First-principles data

Compound & Symmetry & System & Method & VBM depth below vacuum [eV] \\
\hline
AgTaF6 & P42/mcm & (102) surface, ending in F over F and F, from the bulk band edges & HSE06 hybrid DFT & 9.01 \\